Calculated properties

According to r2SCAN, SrAuAs (space group P$\bar{6}$m2) (under biaxial strain of -2.4% in the (0001) plane) has an electronic density of states near the Fermi level (within about 0.2 eV) of 0.260 states/eV per atom, a mean Fermi speed of 4.038 10⁵ m/s, a strain energy per atom of 17.87 meV atom⁻¹ and a ⟨σ$_∥$⟩ (tension positive) of -4.966 GPa.
According to PBEsol, FeNi$_2$Au (space group R$\bar{3}$m) has an electronic density of states near the Fermi level (within about 0.2 eV) of 0.914 states/eV per atom, a mean Fermi speed of 3.619 10⁵ m/s, a degree of spin polarisation around E$_F$ of -63.02 % and a highest spin magnetic moment among all atomic sites of 2.694 μ_B.
At the PBEsol level, Zr$_3$V$_2$C$_3$N$_2$ (space group I4/mmm) shows a volume per atom of 11.0 Å3/atom.
At the r2SCAN level, HgGe$_2$SnS$_4$ (space group Cmmm) shows a formation enthalpy of -0.16 eV per atom.
According to r2SCAN, SnPb2S3 (space group P-3m1) has a K$_0$ of 58 GPa.
At the PBEsol level, Tl$_2$AsBi (space group I$\bar{4}$2d) shows a volume per atom of 34.6 Å3/atom.
According to vdW-DF3-opt2, Ba$_3$Mg$_2$Cu$_2$As$_4$ (space group P$\bar{3}$m1) (remark: doubtful: the gap is so narrow that the bands may be crossed or inverted) has a calculated E$_g$ (direct) of 0.384 eV.
According to r2SCAN, NbRuIrCu (space group Pmmm) (under biaxial strain of +1.2% in the (001) plane) has an a-axis lattice constant of 3.661 angstrom, a b-axis lattice constant of 3.969 angstrom, a c of 3.953 angstrom, a calculated density of 13.00 g/cm³, a mean distance to the closest neighbouring atom of 2.694 angstrom and a smallest first-neighbour distance of niobium of 2.694 angstrom.
At the r²SCAN+rVV10 level, NiO$_2$ (space group I4$_1$/amd) shows an electronic density of states near the Fermi level (within about 0.2 eV) of 0.572 states/eV per atom and a ΔE relative to P$\bar{3}$m1 of 233.2 meV atom⁻¹.
According to mTASK, C$_{11}$H$_{15}$CuCl$_2$N$_2$O$_2$ (space group P1) (remark: doubtful) has a hole conductivity effective mass (directional harmonic mean) of 3.958 m_e.
According to PBEsol, rocksalt TbTe (under biaxial strain of -1% in the (110) plane) has a calculated density of 8.280 g/cm³, a mean distance to the closest neighbouring atom of 3.043 angstrom, a smallest first-neighbour distance of tellurium of 3.043 angstrom and a maximum distance from Te to its first-shell neighbors of 3.073 angstrom.
According to PET-OMat-S (machine-learned potential), NiNbO$_3$ (space group R$\bar{3}$c) has a volume per atom of 11.5 Å3/atom.
According to optB88-vdW, sellaite (MgF$_2$) (under biaxial strain of -2% in the (001) plane) (remark: doubtful: the differences between the cells may be largely numerical noise or rounding) has a lowest zone-centre optic mode frequency (negative when imaginary) of 61.06 cm^-1.
According to LAK, CoRh$_3$As$_4$P$_4$ (space group P1) has an effective mass of electrons of 1.03 m_e.
According to HSE06+D3, SnGeSSe$_3$ (space group P3m1) (under biaxial strain of +2.4% in the (0001) plane) has a calculated E$_g$ (direct) of 1.079 eV, a strain energy per atom of 12.01 meV atom⁻¹ and a ⟨σ$_∥$⟩ (tension positive) of 3.275 GPa.
According to PBEsol, VZn$_2$ (space group C2/m) (lattice parameters set to VAu$_2$ values) has an electronic density of states near the Fermi level (within about 0.4 eV) of 0.901 states/eV per atom, a degree of spin polarisation around E$_F$ of 15.46 % and a highest spin magnetic moment among all atomic sites of 1.973 μ_B.